Simulation summary

Mn-Fe compound Mn3Fe4 (space group R3m, No. 160), point defect Ru_Fe (site 1 of 4), dopant: Ru, 6.25% by r2SCAN (remark: not the ground state) → spin polarization ratio near the Fermi energy -57.44 %, total magnetization of the cell 89.1 μ_B, maximum site-projected spin moment 3.761 μ_B
W2MoS4Te2 (space group Cm, No. 8), nanosheet, 2-layer slab by HSE12s (remark: doubtful) → valence band maximum below the vacuum level 3.96 eV